Computed values

crystal & symmetry & functional & elastic constant (C44) [GPa] & elastic constant (C55) [GPa] & elastic constant (C66) [GPa] \\
\hline
orthorhombic ZrNiIn2 & #63 & r2SCAN meta-GGA & 58.3 & 99.1 & 50.4 \\